DFT results

With PBE, we obtain for PdPtS$_{2}$ (space group Pmm2) (remark: doubtful: it includes the strain energy of another functional's geometry) a heat of formation of -0.37 eV per atom. Calculations on ordered Mg$_{0.25}$Zn$_{0.75}$O (space group Cm) with PBE+D3 (remark: doubtful: it includes the strain energy of another functional's geometry) yield a heat of formation of -1.71 eV per atom. Calculations on SnPtS$_{4}$ (space group C2/m) with MACE-MPA-0 (machine-learned potential) (remark: doubtful: it includes the strain energy of another functional's geometry) yield a heat of formation of -0.35 eV per atom. Calculations on a two-dimensional (2D) nanosheet of NbSe$_{2}$ (space group P6$_{3}$/mmc) (1L) with r²SCAN+rVV10 yield a heat of formation of -0.89 eV per atom. With PBE+D3(BJ), we obtain for Sb$_{2}$SeSI$_{2}$ (space group Pmc2$_{1}$) a heat of formation of -0.50 eV per atom. Calculations on a two-dimensional (2D) nanosheet of GeSb$_{2}$Se$_{2}$Te$_{2}$ (space group R3m) (1L) with LDA (remark: doubtful: it includes the strain energy of another functional's geometry) yield a heat of formation of -0.08 eV per atom. With PET-MAD-S 1.6 (machine-learned potential), we obtain for HfIr3 (space group Pm-3m) a heat of formation of -0.85 eV per atom. Calculations on ordered AgI$_{0.5}$Br$_{0.5}$ (space group P4/nmm) with PBE yield a heat of formation of -0.33 eV per atom. With LDA, we obtain for ordered Mg$_{0.5}$Zn$_{0.5}$Rh$_{2}$O$_{4}$ (space group F-43m) a heat of formation of -1.39 eV per atom. Calculations on ZrPtSi$_{2}$ (space group Pmn2$_{1}$) with PW91 (remark: doubtful: it includes the strain energy of another functional's geometry) yield a heat of formation of -0.69 eV per atom. Calculations on ordered Mg$_{0.2}$Zn$_{0.8}$S (space group Imm2) with r2SCAN yield a heat of formation of -1.12 eV per atom. With PBE+D3(BJ), we obtain for WMo2ReSe8 (space group Imm2) a heat of formation of -0.51 eV per atom. With PBEsol, we obtain for B20 MnSi (remark: doubtful: it includes the strain energy of another functional's geometry) a heat of formation of -0.56 eV per atom. As measured, MnSi (P213) has a formation enthalpy of -14.48 kcal/mol (298 K). Calculations on MgGeO2 (space group P21/m) with SevenNet-l3i5 (machine-learned potential) (remark: doubtful: it relaxed to a cell whose proportions differ from the given one's by over 8%) yield a heat of formation of -1.73 eV per atom. Calculations on a two-dimensional (2D) nanosheet of ordered Sb$_{2}$Se$_{0.5}$S$_{2.5}$ with LDA yield a heat of formation of -0.28 eV per atom. With PW91, we obtain for 4H-SiC (remark: doubtful: it includes the strain energy of another functional's geometry) a heat of formation of -0.28 eV per atom. Experiment gives it a formation enthalpy of -66.6 kJ/mol (4H). Calculations on Zn$_{3}$GaAlN$_{4}$ (space group Cc) with PBEsol yield a heat of formation of -0.36 eV per atom. With PBE, we obtain for Ti3Cu2Al (space group Pmmn) (remark: doubtful: it includes the strain energy of another functional's geometry) a heat of formation of -0.17 eV per atom. Calculations on 1T-TiSSe with rev-vdW-DF2 yield a heat of formation of -1.32 eV per atom. With PBEsol, we obtain for ordered PtGe$_{0.5}$Si$_{0.5}$ (space group Pmma) a heat of formation of -0.53 eV per atom. Calculations on Hf$_{4}$Nb$_{2}$CN$_{5}$ (space group P-3m1) with LDA yield a heat of formation of -1.73 eV per atom. With PBEsol, we obtain for ordered Cd$_{0.4}$Zn$_{0.6}$S$_{0.8}$Se$_{0.2}$ (space group R3m) a heat of formation of -0.69 eV per atom. With PBEsol, we obtain for ordered Sn$_{0.75}$Ge$_{0.25}$ (space group C2/c) a heat of formation of 0.05 eV per atom. Calculations on CsKAgInCl$_{6}$ (space group F-43m) with LDA yield a heat of formation of -1.75 eV per atom.